First-principles data

| crystal | space group | functional | formation enthalpy [eV atom⁻¹] |
|---|---|---|---|
| K3BCl6 | C2/m | r2SCAN+rVV10 | -1.82 |